First-principles data

According to LAK on r2SCAN geometries, Ge-doped MgZnO2 (Pmc2₁) with 3.12% of the Mg sites replaced by Ge (6.6×10²⁰ cm⁻³) (ordered alloy, periodically repeated neutral dopants, lattice constants fixed at the undoped r2SCAN values, no SOC) (remark: not checked against measurements) has a calculated centre of gravity of the lowest impurity band in the gap above the valence-band edge of 0.23 eV, a calculated lower band edge of the lowest impurity band inside the band gap above the valence-band top of 0.13 eV, a calculated upper edge of the lowest impurity band in the forbidden gap relative to the valence-band top of 0.32 eV, a filling of the lowest impurity band in the gap of 100 %, a PDOS weight on Ge of the lowest in-gap impurity state of 0.0 % and a fraction on the neighbours of Ge of the lowest impurity band in the gap of 21 %.

According to ωB97M-V/SMD//B3LYP-D4, the transition state in the aqueous cleavage of the Al-O bond of [Al(OH)3-OSi(OH)3]⁻ (a cluster model of a silicate of Al) by water (3 further explicit waters, in pure water, hydrolysis; at this point: Al-O breaks) has an Al–O(leaving group) Wiberg bond index of 0.20, an IAO net charge q(Al) of the central atom of 1.46 e and an intrinsic atomic orbital (IAO) charge of the departing oxygen of -0.86 e.

At the HSE06 level, B on Ge's site next to Si on Ge's site in diamond-cubic Ge in Fd-3m (at the measured lattice, charge -1, C3v symmetry, local vibrational mode: the 3rd highest of 4, 2-fold degenerate) shows a harmonic frequency calculated in the 64-atom host supercell with one k-point of 356 cm⁻¹.

At the RPBE//rev-vdW-DF2 level, Si2Cl6_ad on the CoSi(100) facet terminated by both Co and Si in the presence of 20.5 preadsorbed cobalt atoms per nm² (supercell area of 1.17 nm²) (remark: the same calculation in rev-vdW-DF2 missed its lab check on clean surfaces; it may split as it lands; an adsorbed state may be short-lived; it binds differently on the clean surface) shows a change in adsorbate binding energy from the clean surface (positive = weakened, negative = strengthened) of 0.78 eV.

According to harmonic transition-state theory on r2SCAN+rVV10//rev-vdW-DF2, the dissociation of adsorbed ScI3 into adsorbed ScI2 and I on CH3CH(CH2)CH3-precovered Al/Sc-terminated Al3Sc(111) (3.4 CH3CH(CH2)CH3/nm²) (supercell area of 1.16 nm²) (remark: the same calculation in rev-vdW-DF2 missed its lab check on clean surfaces' barriers; the barrier may be too high, as the path starts above the reactants' lowest state; the saddle has no imaginary mode on a rigid slab; the layer rearranges into a higher form than its reference, and a lower one may exist; any barrier to entering the layer is left out; may be too fast, as any rise to the separated fragments isn't counted) has a log10 of the reactive uptake coefficient at 300 °C, excluding site blocking by the layer of -0.1.

According to HSE06, a potassium interstitial next to carbon at the oxygen position in quartz (SiO2) in P3_221, trigonal (charge 0, spin 1/2, about C1 symmetry, nucleus: Si with 3 O at 1.61 to 1.62 Å and 1 C at 1.82 Å, 1.82 Å from the atom with the most spin) (remark: the isotropic part lacks core polarization) has a ²⁹Si isotropic hyperfine coupling constant of 44.5 MHz and an A_dip(²⁹Si) (A∥ = A_iso + 2A_dip) of -1.15 MHz.

At the HSE06 level, yttrium at the aluminum position next to beryllium at the aluminum position in 2H-AlN (minimum-energy configuration at every charge state) (remark: not checked against measurements) shows a hydrostatic strain-induced shift in formation energy for charge state q = -1 at ΔV/V = -1.5%, with E_F at the valence band maximum of 168 meV, a hydrostatic strain-induced shift in formation energy for charge state q = -1 at ΔV/V = +1.5%, with E_F at the valence band maximum of -169 meV, a formation energy at -2% (001) biaxial strain relative to the unstrained crystal, charge state -1, Fermi level at the valence band maximum of 639 meV, a formation energy at +2% (001) biaxial strain relative to the unstrained crystal, charge state -1, Fermi level at the valence band maximum of -738 meV, a change in defect formation energy at -1% strain under uniaxial stress along [100] for charge state -1, most favorable orientation, Fermi level at the VBM of 109 meV and a change in defect formation energy at +1% strain under uniaxial stress along [100] for charge state -1, most favorable orientation, Fermi level at the VBM of -137 meV.

At the RPBE//r2SCAN+rVV10 level, initially bare Ru(10-10), after adsorbing 8.7 Br per nm² (0.92 nm² cell) (remark: r2SCAN+rVV10 missed its lab check on level shifts; r2SCAN+rVV10's magnetism here may be an artefact) shows a WF of 4.26 eV and a work function change relative to the unmodified surface of -0.31 eV.

At the HSE06 (relaxed in HSE06) + transition-state theory with r2SCAN prefactors level, interstitial H in amorphous In-Ga-Zn oxide (In:Ga:Zn = 1:2:1) (171-atom sample no. 8) (remark: a learned potential made the glass; the activation energy is too high, to judge by measurements) shows a diffusion activation energy of the defect (charge state +1, 100–400 °C) of 1.44 eV and a log10 of the Arrhenius prefactor of the diffusivity in cm²/s for charge +1 between 100 and 400 °C of -1.2.

According to r2SCAN with half a core hole, an O atom (neighbours Ga at 1.86 Å (which has 4 O), Zn at 2.02 Å (4 O), In at 2.24 Å (5 O), In at 2.43 Å (6 O); 2.14 Å from the defect) at an O vacancy (charge +2; the missing O was bonded to 2 In and 1 Ga; nearest metals In at 2.0 Å, Ga at 2.1 Å, In at 2.7 Å, Zn at 3.1 Å and Ga at 3.1 Å) in non-crystalline In–Ga–Zn oxide with [In]:[Ga]:[Zn] = 4:1:1 (remark: such values missed their lab check; a learned potential made the glass) has an O K-edge XANES onset shift (same atom, with defect minus without) of 0.10 eV and a change in oxygen K-edge X-ray absorption centroid energy from that of the same atom without the defect of -0.47 eV.

According to B3LYP-D4/C-PCM, Ge–Ge bond breaking in GeH(GeH3)(OH)–GeH3 by hydrolysis under acid (H3O⁺) in aqueous medium, a molecular model of germanium (with 3 extra water molecules treated explicitly, 1 mol L⁻¹ etchant, direct pathway involving no adduct) (remark: this method missed its lab check; probably too high, as the hydronium must stay beside the bond; ωB97M-V's barriers for Ge and SiGe are far above those from measured etch rates) has a Gibbs free energy at 25 °C of the upper point relative to the lower point (points taken from the ωB97M-V barrier) of 171.2 kJ/mol.

According to PBEsol on r2SCAN geometries, V migration by the vacancy mechanism in WSi2 in I4/mmm (on W's site, paired with a vacancy of W) (remark: the same calculation in r2SCAN missed its lab check; may not be converged with the cell's size; an upper bound) has an activation energy for diffusion with a frozen-in vacancy concentration of 6.85 eV.